Computed values

DFT (r2SCAN) predicts that a Zn atom (bonded to 4 O; to 5 O without the defect; 3.75 Å from the defect) at interstitial H (charge -1; as H on metal; nearest metals Zn at 1.7 Å, In at 1.9 Å, Zn at 2.8 Å, Zn at 2.9 Å and Zn at 3.2 Å) in amorphous In-Ga-Zn oxide (In:Ga:Zn = 1:3:6) (remark: such values missed their lab check; a learned potential made the glass; usually not the lowest form at this charge) has a ⁶⁷Zn quadrupole coupling constant (C_Q) of -16.9 MHz and a quadrupole asymmetry parameter η of 0.62.

r2SCAN+rVV10 gives polar orthorhombic HfO₂ (space group 29) with cation-site Ba at 9.38% and compensating O vacancies on 4.69% of the O sublattice (stress-free, one quasi-random Hf29Ba3O61 cell, single domain, axis 1 the long one and 3 along the polarization as counted from fluorite) (remark: not checked against measurements; a more distorted form of the stress-free polar phase is lower) an e33 of -1.69 C m⁻², an e31 of -1.63 C m⁻², an e32 of -1.79 C m⁻², an e15 of -0.22 C m⁻² and an e24 of 0.34 C m⁻².

r2SCAN ΔSCF gives P_C in 4H-silicon carbide (4H polytype, charge +1, on the C site with 4 Si at 1.89 Å, atom: Si with 3 C at 1.85 Å and 1 P at 2.15 Å, 2.1 Å from the defect) (remark: such values missed their lab check; the frozen core may make Si's shifts 10 to 20% too large) a Si 2p binding energy shift with respect to the corresponding site in the pristine bulk of 0.42 eV, a Si 2p XPS chemical shift vs. the mean of all silicon sites in the defect-free crystal of 0.40 eV, an initial-state contribution to the Si 2p core-level shift relative to the same site in the perfect crystal of 0.48 eV and a final-state contribution to the Si 2p core-level shift relative to the same site in the perfect crystal of -0.06 eV.

rev-vdW-DF2 gives Hhfac adsorbed on Rh(211) (Hhfac: hexafluoroacetylacetone (enol)) (remark: this method missed its lab check) an adsorption energy (negative values indicate binding) of -2.17 eV and a formation energy relative to H₂O(g), CH₄(g), HF(g) and H₂(g) of 7.58 eV.

DFT (PBEsol) gives the band of the O-H stretch of hydrogen-bonded OH bonded to two Al and Mo (the higher in wavenumber of 2 such; one mode per cell) at the reacting site after the step O-H* + MoOCl4 → O-MoOCl3* + HCl on hydroxylated α-Al₂O₃(0001) surface with 15.3 bridging OH groups per nm² (1.4 nm² cell) (remark: the product may have lower forms) a ⟨d⟩ of the stretching bonds of 0.990 angstrom.

DFT (r2SCAN) predicts that a Ga atom (bonded to 4 O; 3.82 Å from the defect) at interstitial H (charge +1; as a hydroxyl; nearest metals Ga at 2.4 Å, In at 2.6 Å, Zn at 3.2 Å, Zn at 3.4 Å and Ga at 3.8 Å) in low-density a-InGaZnO₄ model with ρ = 5.24 g·cm⁻³ (remark: such values missed their lab check; a learned potential made the glass; the structure isn't a minimum in HSE06) has a nuclear quadrupole coupling constant C_Q of ⁷¹Ga of 14.0 MHz and a quadrupole asymmetry parameter η of 0.60.

DFT (r2SCAN) predicts that the B_Si-Hf_Si associate in beta-silicon nitride (charge 0, C1 but nearly Cs symmetry) has an average distance between the defect B atom and 3 neighboring N atoms of 1.570 angstrom and a total spin magnetic moment of 1 Bohr magnetons.

r2SCAN+rVV10 predicts that antipolar orthorhombic (Pbca) ZrO2 with Ce on 12.5% of the cation sites, with the dopants clustered on neighbouring sites (stress-free, Zr28Ce4O64 cell) has a cell volume divided by the number of cation sites of 34.58 Å3.